Task: estimate the r²SCAN result for GeHgS2 (space group No. 156) (remark: doubtful: the cell is unstable against strain in DFT).
Answer: elastic tensor component C11 99.89 GPa, elastic tensor component C12 43.21 GPa, elastic tensor component C13 3.99 GPa, elastic tensor component C33 20.52 GPa and elastic tensor component C44 -6.68 GPa

Task: estimate the PBEsol result for Mg2Nb2Sc (space group No. 139).
Answer: elastic tensor component C11 154.0 GPa, elastic tensor component C12 19.24 GPa, elastic tensor component C13 59.00 GPa, elastic tensor component C33 136.7 GPa and elastic tensor component C44 48.22 GPa